Calculated properties

Crystal; Symmetry; Case; Method; Remark; Result
amorphous 2:1:3 indium-gallium-zinc oxide; -; "O atom (bonded to 2 In and 2 Zn; 3.04 Å from the defect) at an O vacancy (charge 0; the missing O was bonded to 2 In and 2 Zn; nearest metals Zn at 1.4 Å, In at 1.8 Å, Zn at 1.9 Å, In at 2.5 Å and In at 3.5 Å)"; HSE06 on r2SCAN geometries; "such values missed their lab check; a learned potential made the glass"; ¹⁷O quadrupolar coupling constant C_Q 3.36 MHz
Al₈SbAs₇; F4̄3m, cubic; Li replacing Al, ordered alloy, 16e site, 4 As neighbours at a mean 2.48 Å; r2SCAN; -; "d_min(Li–As), q = -2 2.48 Å; distance of the Li atom from the lattice site, charge -2 0.04 Å"
SiO₂; P4₂/mnm, tetragonal; rutile structure, uniaxial tensile stress along [110]; PBEsol; past the first instability in r2SCAN; "Cauchy stress at 5% tensile strain 21.7 GPa; Cauchy stress at 7.5% tensile strain 28.1 GPa; Cauchy stress at 10% tensile strain 31.9 GPa; Cauchy stress at 12.5% tensile strain 33.9 GPa; Cauchy stress at 15% tensile strain 34.5 GPa; Cauchy stress at 17.5% tensile strain 33.9 GPa"
CHC(C)NH₂* → CHC(C)NH* + H* on Co/Si-terminated CoSi₂(110); -; -; harmonic transition-state theory on rev-vdW-DF2; this method missed its lab check on barriers; "decadic logarithm of the forward rate coefficient in s⁻¹ at 200 °C 5.4; decadic logarithm of the forward rate coefficient in s⁻¹ at 300 °C 6.6; decadic logarithm of the forward rate coefficient in s⁻¹ at 400 °C 7.4; log10 k_b (s⁻¹ per site, unit coverages) at 300 °C 2.9"
AlOs; Pm3̄m, cubic; free-standing 1.06 nm thick (110) film, thickness of 5 atomic planes; PBEsol + non-self-consistent spin-orbit coupling on rescaled r2SCAN geometries; -; electronic density of states at the Fermi energy, N(E_F) 0.790 states/(eV atom)
amorphous Ga2O3; -; Ga atom (bonded to 5 O at 1.86 to 2.04 Å), defect-free, quenched sample 7; r2SCAN with semicore states; "such values missed their lab check; a learned potential made the glass"; gallium-71 quadrupolar coupling C_Q -29.4 MHz
amorphous In-Ga mixed oxide with a molar In-to-Ga ratio of 1:5; -; "Ga atom (bonded to 5 O; 2.74 Å from the defect) at interstitial H (charge +1; as a hydroxyl; nearest metals Ga at 2.3 Å, Ga at 2.5 Å, Ga at 2.7 Å, In at 2.9 Å and In at 3.1 Å)"; r2SCAN; "not checked against measurements; a learned potential made the glass; without the cell's charged background, about 0.2 eV higher per unit of positive charge; with the core hole its sign may differ"; "initial-state gallium 1s core-electron binding energy minus its mean value in the film without defects -0.09 eV; initial-state chemical shift of the Ga 1s XPS binding energy from the same atom's defect-free value 0.28 eV"
intermediate in the aqueous cleavage of the Si-O bond of Si(CH2CH2CF3)(CH3)2-OSiH3 (a cluster model of a silylated oxide or low-k film) by OH⁻; -; "3 further explicit waters, etchant at 1 mol/L, associative path; at this point: adduct"; ωB97M-V/SMD//B3LYP-D4; -; "WBI of the Si–O bond to the leaving group 0.48; partial charge on the central Si from IAO population analysis 1.52 e; IAO charge on the leaving O -1.05 e"
amorphous GeSe; -; reaction Ge-Ge + NH3 → Ge-NH2 + H-Ge of one molecule with one Ge-Ge bond, at one 2.5 Å bond picked for a low transition state, with the attacked Ge bonded to 4 Ge, and the leaving Ge to 3 Se and 1 Ge at angles of 92°, 93° and 148° to the bond; rev-vdW-DF2 on r2SCAN+rVV10 geometries; "the same calculation in r2SCAN+rVV10 missed its lab check on reaction energies; a learned potential made the glass; other bonds change too"; energy of the product minus that of the free molecule plus the empty glass 0.56 eV
EtOH adsorbed on a free monolayer of MoSe2; -; coverage 0.66 per nm², intact; r2SCAN+rVV10; not checked against measurements; binding energy to the surface (negative if bound) -0.29 eV
amorphous In-Zn mixed oxide with a molar In-to-Zn ratio of 1:1; -; "O atom (neighbours Zn at 1.91 Å (which has 4 O), Zn at 1.91 Å (4 O), In at 2.11 Å (5 O); 3.05 Å from the defect) at interstitial H (charge -1; as H on metal; nearest metals Zn at 1.6 Å, Zn at 1.7 Å, In at 3.3 Å, Zn at 3.5 Å and In at 3.6 Å)"; LAK on r2SCAN geometries; "such values missed their lab check; a learned potential made the glass; usually not the lowest form at this charge"; "¹⁷O quadrupolar coupling constant C_Q 4.22 MHz; EFG asymmetry parameter η 0.49"
Rh(111) (clean surface); -; "Ti atom (in I3Ti; bonded to 3 I, and to 4 Rh of the surface) of reacted TiI4 (split into I3Ti (on Rh) and I (on Rh)), adsorbate coverage of 1.01 per nm²"; r2SCAN ΔSCF on r2SCAN+rVV10 geometries; "not checked against measurements; other products may be lower; less sure for a transition metal in a compound"; "core-level Ti 2p3/2 binding-energy shift (relative to Ti bonded to 4 I in gaseous titanium tetraiodide, after adding the adsorbate-free surface's work function) -3.58 eV; initial-state part of the Ti 2p3/2 shift (relative to Ti bonded to 4 I in gaseous titanium tetraiodide, after adding the adsorbate-free surface's work function) -1.12 eV; final-state (screening) part of the Ti 2p3/2 shift (relative to Ti bonded to 4 I in gaseous titanium tetraiodide, after adding the adsorbate-free surface's work function) -2.46 eV"
gaseous ZnEt2(NHMe2); -; name: (dimethylamine)diethylzinc; binary-encounter-Bethe (BEB) theory on G0W0 levels//ωB97X-D3(BJ); not checked against measurements; "total electron impact ionisation cross-section at 70 eV 24.3 Å²; total electron impact ionisation cross-section at 100 eV 23.9 Å²; total electron impact ionisation cross-section at 200 eV 19.5 Å²; total electron impact ionisation cross-section at 500 eV 11.9 Å²; total electron impact ionisation cross-section at 1000 eV 7.37 Å²"
Ir interstitial in a-AlN; -; q = +1, cell-to-cell mean; r2SCAN; a learned potential made the glass; "Bader charge of Ir at the start of migration -0.39 e; net spin moment at the start of migration 0.7 μB; shortest interatomic distance to Ir in the initial state of migration 2.00 Å; host strain energy at the start of the migration path 2.79 eV"
polar o-phase (Pca21) Hf₀.₅Zr₀.₅O₂ (011) film with 8 layers of metal ions and vacuum on both sides; -; polar axis c, Hf and Zr in alternating planes, -3% biaxial strain, 1 × (OH⁻ on the positive face and H⁺ on the negative face) per 35 Å² cell; one-shot HSE06 on r2SCAN+rVV10 orbitals and geometries; "not checked against measurements; it may have no barrier to the lower form; sensitive to the arrangement of H; only metastable; the k-mesh can miss a band edge"; "electron affinity E_vac − E_C on the side with positive bound polarization charge 2.63 eV; E_ea (negatively polarised face) 1.54 eV"
breaking of the Si–O bond by aqueous H₃PO₄ in a SiF₃-OSi(NH₂)₃ cluster representing silicon oxynitride; -; 1 M etchant, 3 more waters treated explicitly, associative channel; ωB97M-V/C-PCM//B3LYP-D4; this method missed its lab check; "ΔG‡(25 °C, largest rise from reactants or any earlier minimum) 26.3 kJ/mol; log₁₀(k_TST/s⁻¹) per bond (25 °C, [etchant] = 1 M) 8.2"
a Ga dangling bond (backed by three N) with Ge in place of the Ga near the interface of SiO2 on the polar faces of Al0.25Ga0.75N; -; 0.6 Å into the Al0.25Ga0.75N from interface 1, the metal face, (0001), of Al0.25Ga0.75N against SiO2; HISS; "one site in one model; includes a wider rearrangement of the stack; a hybrid's energy for a metal is a doubtful reference; not checked against measurements"; passivation reaction energy (negative if exothermic) exchanging atoms with Ge and α-Ga (Fermi level at mid-gap of Al0.25Ga0.75N) 1.26 eV
Sc; P63/mmc; cleavage on the (10-10) plane, cut between atomic planes 1.92 Å apart; r2SCAN; a lower, probably false magnetic state was set aside; "energy per unit area to pull the two half-crystals rigidly apart by 1.05 Å 0.942 J m-2; energy per unit area to pull the two half-crystals rigidly apart by 1.4 Å 1.348 J m-2; energy per unit area to pull the two half-crystals rigidly apart by 1.9 Å 1.825 J m-2; energy per unit area to pull the two half-crystals rigidly apart by 2.6 Å 2.263 J m-2; energy per unit area to pull the two half-crystals rigidly apart by 3.6 Å 2.549 J m-2; rigid separation energy in the large-separation limit 2.680 J m-2"
amorphous In-Ga mixed oxide with a molar In-to-Ga ratio of 3:1; -; "O atom (neighbours Ga at 1.89 Å (which has 4 O), Ga at 1.97 Å (4 O), In at 2.23 Å (6 O), In at 2.43 Å (5 O); 3.97 Å from the defect) at an O vacancy (charge +2; the missing O was bonded to 2 In and 2 Ga; nearest metals Ga at 2.0 Å, Ga at 2.1 Å, In at 2.6 Å, In at 2.7 Å and In at 3.6 Å)"; HSE06 on r2SCAN geometries; "such values missed their lab check; a learned potential made the glass; the sign means little, as η is near 1"; "¹⁷O quadrupolar coupling constant C_Q -3.59 MHz; EFG asymmetry parameter η 0.94"
5-atom magnesium cluster on the (111) surface of iridium; -; most stable of the structures adsorbed flat; r2SCAN+rVV10; -; "d_min(Mg-Mg) in the cluster 3.00 Å; shortest bond length to surface Ir 2.54 Å; cluster net charge from Bader analysis 6.05 e; sum of the Hirshfeld spin moments of the cluster atoms 0.0 μB; adhesion energy relative to the free cluster frozen in its supported geometry (positive = bound) 12.92 eV"
α-Al₂O₃; R3̄c, rhombohedral; pair made of F replacing O and Y replacing Al, ground-state configuration in each charge state; HSE06; not checked against measurements; "lowest of the three principal elastic dipole components, charge +1, Fermi level pinned to the VBM (positive = lattice dilation) 19.8 eV; median eigenvalue of P_ij for q = +1 and E_F = E_v (positive = lattice expansion) 23.2 eV; most positive principal value of the elastic dipole tensor for charge state +1, Fermi level pinned at the VBM (positive for an expansive defect) 25.8 eV"
hydroxylated (1̄11) face of monoclinic-phase ZrO₂ with bridge-bonded OH at an areal density of 4.5 nm⁻²; -; "band of the Hf-O stretch of OH bonded to Hf and Zr (mixed with the bend of OH bonded to Hf and Zr; Hf-O stretch of O bonded to Hf and two Zr; one mode per cell) at the reacting site after the step O-H* + HfCl4 → O-HfCl3* + HCl, simulation cell of 1.3 nm²"; PBEsol; "not checked against measurements; the product may have lower forms; less sure, as it couples to atoms that were held; rough, from few k-points"; I_IR per cell (in-plane, x + y) 130 km/mol
amorphous Ga-Zn mixed oxide with a molar Ga-to-Zn ratio of 5:1; -; "O atom (bonded to 3 Ga and 1 Zn; 3.73 Å from the defect) at interstitial H (charge +1; as a hydroxyl; nearest metals Ga at 2.3 Å, Ga at 2.5 Å, Zn at 2.6 Å, Ga at 2.6 Å and Zn at 3.1 Å)"; LAK on r2SCAN geometries; "such values missed their lab check; a learned potential made the glass"; ¹⁷O quadrupolar coupling constant C_Q 2.22 MHz
organosilicate glass (SiCOH) with one methyl group to each Si (modelled as Si22C22O33H66); -; one Kr atom, at one cell's lowest site, centred 2.09 Å from the nearest atom of the undisturbed glass, closest contact Kr to H 2.81 Å; r2SCAN+rVV10; "not checked against measurements; the glass is a bond-switching model"; "solution energy (relative to the free gas, negative if bound) -0.16 eV; ΔZPE of dissolution 0.01 eV"
amorphous In-Zn oxide (In:Zn = 1:5); -; "O vacancy holding one H (charge 0; with one electron trapped on metals)"; r2SCAN; "not checked against measurements; a learned potential made the glass; such forms are almost never the stable ones; most sites may ionize in a larger cell; some sites aren't minima in HSE06; some sites have a separate and much higher structure than the next lower charge's"; "σ of the entire EPR pattern (In, Ga and H hfs), avg. of 9 sites 215.6 mT; σ of the entire EPR pattern (In, Ga and H hfs), min of 9 sites 6.6 mT; σ of the entire EPR pattern (In, Ga and H hfs), max of 9 sites 640.2 mT; site-to-site variability (1σ) of the overall EPR envelope width, taken as a standard deviation, from In, Ga and H hyperfine structure (9 sites) 213.5 mT"
H-passivated Si(001)-2×1; -; "reaction GeH3SiH3(g) + H* → GeH3* + SiH4(g) (exchange with a surface group; the molecule's Ge atom gives one of its own H atoms to the leaving group, and takes the surface's) at a surface Ge atom next to Si, simulation cell of area 2.36 nm²"; RPBE//r2SCAN+rVV10; not checked against measurements; "activation energy E_a measured from the adsorbed state 1.47 eV; relative energy of the TS (separated reactants = 0) 1.85 eV; reverse activation energy relative to the adsorbed products 1.89 eV; overall energy barrier including desorption (largest rise from any state to a subsequent one) 1.85 eV"
ScF3(100) at its fivefold site; -; "ligand transfer F* + AlCl(CH3)2 → CH3* + AlFCl(CH3), which hands CH3 to a top Sc atom (originally bonded to 5 F; already with 2 CH3 in place of as many F), 1.62 nm² cell"; ωB97M-V//r2SCAN+rVV10; "not checked against measurements; a ligand lies under the surface in that form"; net reaction energy including product desorption, relative to the separated reactants, for the lowest-energy surface form found 0.72 eV
4H-SiC; P6₃mc, hexagonal; pair made of Al replacing Si and a Si vacancy, h and k Si sites, moment 1 μB for q = 0 and 2 μB for q = -1, metastable structure for q = 0; HISS; "the same atoms are lower as another defect; may be a broken-symmetry spin state; the spin is unsure; the pair isn't bound at some charges; from an extrapolated curve; such barriers missed their lab check, and real ones can be far lower"; hole capture barrier E_b (classical, CCD, initial charge state q = -1) 0.09 eV
H_i near the a-Al₂O₃/1L-MoS₂ interface; -; 5.7 Å from interface 2 in a-Al₂O₃, bonded to 1 O for q = +1 and to 2 Al for q = -1; HISS; "one site in one model; its depth differs with its charge; the same calculation in HSE06 missed its lab check"; effective correlation energy U_eff at charge state 0 -4.39 eV
unmodified gold (111); -; ordered monolayer of the thiol C6H5F9S (R-SH → RS* + ½ H2, R = 1H,1H,2H,2H-perfluorohexyl); optB88-vdW on rev-vdW-DF2 geometries; "not checked against measurements; without the metal adatoms that real thiolates bind; without the herringbone reconstruction; a small difference, which magnifies errors"; "energy change per molecule added on taking the packing density from 2.29 to 2.75 per nm² (negative if energy is released) -1.0 eV; energy change per molecule added on taking the packing density from 2.75 to 3.43 per nm² (negative if energy is released) -1.3 eV"
clean (1̄11) surface of HfO₂ in the monoclinic phase; -; "band of the symmetric Si-Cl stretch of Cl bonded to Si (mixed with the Si-Cl stretch of Cl bonded to Hf and Si; one mode per cell) at the reacting site after the step SiCl4 → SiCl3* + Cl*, simulation cell of 1.3 nm²"; r2SCAN+rVV10; "such values missed their lab check in r2SCAN+rVV10; the product may have lower forms"; harmonic wavenumber 554 cm⁻¹
solid Mn(C5H5)(C3H2F2)(CO)2 (C3H2F2 has SMILES C=C=C(F)F); -; molecular crystal, space group P-1, 2 formula units per primitive cell; r2SCAN-D4//rev-vdW-DF2; "the same calculation in rev-vdW-DF2 missed its lab check on differences between like compounds; melting and decomposition are ignored; this method overstates metal-organics' vapor pressures, on average over tenfold"; "log10 vapour pressure (Pa) at 0 °C 0.1; log10 vapour pressure (Pa) at 25 °C 1.4; log10 vapour pressure (Pa) at 50 °C 2.5; log10 vapour pressure (Pa) at 100 °C 4.3; T_sub at a vapor pressure of 1 Torr 313 K"